We ran r²SCAN on a (1 0 0) slab of Sr₂MnO₃F (No. 129) (5.7 Å thick film) (remark: not the ground state) and found that its near-Fermi-level density of states (DOS, window half-width ≈ 0.2 eV) is 0.106 states/eV per atom, its spin polarization ratio near the Fermi energy is 100 % and its maximum atom-resolved spin moment is 3.418 Bohr magnetons.
We ran HSE on a (0 1 0) slab of LiCNS (No. 62) (3.6 Å thick film) and found that its average nearest-neighbor distance ⟨dNN⟩ is 1.497 Å, its extent of the slab's atomic coordinates along the surface normal is 2.524 Å and its minimum atomic pair distance r_min is 1.171 Å.
We ran r²SCAN on a (1 0 1) slab of Au₃AgCu₂ (No. 123) (10.9 Å thick film) and found that its vacuum work function is 4.66 eV.
When a Sb atom occupying a Ge lattice site (site 2 of 5) in Sn₅Ge₅Si₆ (No. 8) (dopant: Sb, 10%) is calculated with N12, the calculated E_gap (HOMO-LUMO) is 0.000 eV.
When RbGeSbBr6 (P312) is calculated with r²SCAN, the CBM effective mass is 0.67 m_0.
When the neutral Zr self-interstitial in Zr₂N₂O (No. 139) (calculated in a cell of 25 atoms) is calculated with DFT-LDA (remark: doubtful: the moment doesn't fit the electron count, so bands are partly filled on this k-mesh), the total spin moment ms of the cell is 1.375 Bohr magnetons and the maximum atom-resolved spin moment is 0.815 Bohr magnetons.
We ran GGA-PBEsol on In₃AlGa₂P₆ (No. 8) and found that its bulk modulus is 75 GPa.
We ran r²SCAN on an Ag atom occupying a Pd lattice site in Nb₂Mn₃Pd (No. 194) (1 of 6 replaced) (remark: doubtful: the average over energy may be far from the value at the Fermi level itself, and can even change the other way) and found that its near-Fermi-level density of states (DOS, window half-width ≈ 0.4 eV) is 0.875 states/eV per atom.
When Pd7Te (Fm-3m) is calculated with optB86b-vdW, the near-Fermi-level density of states (DOS, window half-width ≈ 0.4 eV) is 1.261 states/eV per atom.
When a (0 1 0) slab of Lu₂S₂Te (No. 71) (10.4 Å thick film) is calculated with HISS, the valence band maximum below the vacuum level is 6.37 eV.
We ran r²SCAN on Hf5CdSi4 (P4/m) (middle pair) and found that its shortest Cd–Cd distance is 3.717 Å.
We ran HSE on an In atom occupying a Ge lattice site in MnGaGe (No. 129) (1 of 8 replaced) (remark: doubtful) and found that its total spin moment ms of the cell is 29.59 Bohr magnetons.
We ran HSE on BaCuO6I (P312) (remark: doubtful) and found that its calculated largest energy gap near the Fermi level is 2.596 eV.
We ran HSE on In substituting for Mg (14-fold site) in Mg2Au4AgZn (P4/mmm) (1 in 8) and found that its near-Fermi-level density of states (DOS, window half-width ≈ 0.4 eV) is 0.224 states/eV per atom.
When a (101̄1) slab of Au₂AgSn₄ (No. 166) (7.8 Å thick film) is calculated with r²SCAN (remark: doubtful: the cells may differ in a second way, such as a distortion that only some of them made, so their differences needn't come from the stated change), the surface energy is 0.46 J m-2.
When a (101̄0) slab of Cs₂CaCdI₆ (~7 Å thick, outermost I replaced by Br) is calculated with WC, the conduction band minimum below the vacuum level is 2.63 eV.
We ran MS0 on Be₃ZnO₄ (No. 121) and found that its calculated Eg^dir is 5.073 eV.
When a (112̄0) slab of SrPd₂Al (No. 166) (8.7 Å thick film) is calculated with PET-OMat-S (machine-learned potential), the surface energy is 0.90 J m-2.
We ran HSE on a B atom occupying a Ga lattice site (site 3 of 3) in GaAlP₂ (No. 5) (dopant: B, 16.7%) and found that its lattice parameter along the a axis is 5.391 Å, its b is 16.18 Å, its c-axis length is 5.398 Å, its mean dopant–neighbour distance over the 4 closest atoms is 2.069 Å and its relative variation of the volume per atom is -4.178 %.
When a Pb atom occupying an Ag lattice site in RbKAg₂Te₂ (No. 164) (1 of 8 replaced) is calculated with revPBE0, the calculated largest energy gap near the Fermi level is 1.239 eV, the calculated E_gap (HOMO-LUMO) is 1.239 eV, the total spin moment ms of the cell is 1 Bohr magnetons and the maximum atom-resolved spin moment is 0.287 Bohr magnetons.
We ran HSE on Zn₂SiO₄ (No. 121) and found that its E_form is -2.18 eV per atom. In experiments on Zn2SiO4 (trigonal, R-3), the formation enthalpy is -1642 kJ/mol, or -2.431 eV/atom.
We ran WC on La₄PoTe₃ (No. 221) and found that its near-Fermi-level density of states (DOS, window half-width ≈ 0.4 eV) is 0.741 states/eV per atom.
When Sn substituting for Si in beta-Y2Si2O7 (C2/m) (1 in 6) is calculated with HSE, the calculated largest energy gap near the Fermi level is 6.140 eV and the calculated E_gap (HOMO-LUMO) is 6.140 eV.
We ran GGA-PBEsol on a (1 0 0) slab of Pt₂Ni₅ (No. 12) (11.9 Å thick film) and found that its vacuum work function is 5.12 eV.
When Fr₃Y₂LuS₆ (No. 12) is calculated with GGA-PBEsol, the mean electronic dielectric constant ε∞ is 5.506 and the direction-averaged n(0) is 2.346.
We ran r²SCAN on a (1 1 0) slab of V₄Mo₅ (No. 139) (12.9 Å thick film) and found that its vacuum work function is 4.64 eV.
When TaWSe₄ (No. 51) is calculated with rVV10, the near-Fermi-level density of states (DOS, window half-width ≈ 0.4 eV) is 0.511 states/eV per atom, the Hill-averaged shear modulus GH is 27.34 GPa, the VRH-averaged elastic modulus E is 69.08 GPa and the Poisson's ratio (Voigt–Reuss–Hill average) is 0.263.
We ran GGA-PBEsol on a F atom occupying an O lattice site (site 2 of 3) in WPO₅ (No. 15) (1 of 20 replaced) and found that its near-Fermi-level density of states (DOS, window half-width ≈ 0.4 eV) is 0.428 states/eV per atom.
When a (0 1 0) slab of ZrMnGe (No. 62) (7.4 Å thick film) is calculated with SCAN+rVV10 (remark: doubtful), the vacuum work function is 4.21 eV.
We ran PET-OMat-S (machine-learned potential) on Ti5Ir6Zn (Immm) and found that its Hill-averaged shear modulus GH is 79.21 GPa, its VRH-averaged elastic modulus E is 210.9 GPa, its Poisson's ratio (Voigt–Reuss–Hill average) is 0.331, its aggregate compressional wave velocity VP is 4.817 km/s, its polycrystalline transverse sound velocity is 2.421 km/s and its θD from elastic constants is 328.3 K.
When Hf substituting for Sr (next to 2 Mg and 5 Zn) in Sr4MgZn3 (Pmm2) (1 in 16) is calculated with r2SCAN+SOC (remark: doubtful: it includes the strain energy of another functional's geometry), the substitution energy is 1.46 eV.
When an As atom occupying a S lattice site (site 2 of 2) in Cu₂HgSnS₃Te (No. 8) (1 of 12 replaced) is calculated with r²SCAN, the near-Fermi-level density of states (DOS, window half-width ≈ 0.4 eV) is 0.290 states/eV per atom.